When Te substituting for S (next to 1 Sb) in a sheet of SbS2 (1 in 20) is calculated with BLYP+D3 (remark: doubtful: the cells may differ in a second way, such as a distortion that only some of them made, so their differences needn't come from the stated change), the computed widest gap in the density of states around E$_{F}$ is 1.504 eV and the computed HOMO-LUMO energy gap ΔE$_{HL}$ is 1.504 eV.
When a slab cut parallel to the (001) plane of Mg$_{6}$Pt$_{5}$Ag (about 14 Å thick ({101} on the underlying tetragonal axes), with In for the outermost Mg) is calculated with DFT (r2SCAN), the average DOS within approximately ±0.2 eV of the Fermi level is 0.281 states/eV per atom.
We ran DFT (r2SCAN) on rhenium substituting for tin in kesterite Cu2ZnSnSe4 [I-4, No. 82] (substituted fraction x = 1/5) and found that its total magnetic moment per cell is 1.074 μB and its largest local magnetic moment (spin contribution) is 0.598 μB.
When a (100)-oriented KNaMoO$_{2}$F$_{4}$ surface [P4/nmm] (6.0 Å film) is calculated with DFT (r2SCAN), the surface energy is 0.21 J m⁻².
When a (110)-oriented Pt$_{3}$Ni$_{2}$Au surface [P4/mmm] (7.7 Å film) is calculated with DFT-PBEsol, the magnetic moment is 0.37 Bohr magnetons per atom.
We ran SG4 on W$_{5}$MoN$_{6}$ [P3m1] and found that its average DOS within approximately ±0.4 eV of the Fermi level is 0.670 states/eV per atom.
We ran hybrid DFT (HSE06) on a slab cut parallel to the (10-11) plane of Rb$_{2}$HfCl$_{6}$ (about 12 Å thick ({111} on the underlying cubic axes), with K for the outermost Rb) (remark: doubtful: the cells may differ in a second way, such as a distortion that only some of them made, so their differences needn't come from the stated change) and found that its computed band gap is 5.71 eV.
When a (101)-oriented Y$_{2}$Au$_{2}$Bi surface [P4/mbm] (10.3 Å film) is calculated with r²SCAN+rVV10, the surface energy is 1.24 J m⁻².
When a (100)-oriented Pt$_{4}$Ni$_{5}$ surface [I4/mmm] (11.7 Å film) is calculated with hybrid DFT (HSE06) (remark: doubtful: the cells may be in different spin or electronic states, so their differences needn't come from the stated change), the magnetic moment is 0.77 Bohr magnetons per atom.
We ran DFT (r2SCAN) on AgSn$_{2}$TeSe$_{3}$ [R-3m] and found that its a-axis lattice constant is 8.251 Å and its c-axis lattice parameter is 20.01 Å.
When a (001)-oriented RbClF surface [I4/mmm] (9.2 Å film) is calculated with hybrid DFT (HSE06), the computed minimum direct band gap is 4.971 eV.
We ran HSE12 on the (101) surface of RhCu [I41/amd] (9.9 Å film) and found that its computed band gap is 0.00 eV.
When a neutral V$_{S}$ center in Hf$_{2}$TiSSe$_{5}$ [P3m1] (36-atom cell) is calculated with vdW-DF-cx, the computed HOMO-LUMO energy gap ΔE$_{HL}$ is 0.000 eV.
When AlPtNi$_{12}$Cu$_{2}$ [I4/mmm] is calculated with EAM (force field), the transverse sound velocity v$_{t}$ of the polycrystalline aggregate is 2.726 km s⁻¹ and the Debye characteristic temperature from elastic data is 403.8 K.
We ran DFT (r2SCAN) on W$_{3}$B [Cmcm] and found that its a-axis lattice constant is 3.126 Å, its unit-cell parameter b is 9.226 Å, its c-axis lattice parameter is 7.385 Å, its crystal density is 17.54 g/cm^3, its average distance from each atom to its closest neighbor is 2.326 Å and its minimum interatomic distance is 2.306 Å.
We ran SOGGA on a neutral N interstitial in Ru2PtAl3 [Cmmm] (24-atom cell) and found that its average DOS within approximately ±0.4 eV of the Fermi level is 0.172 states/eV per atom.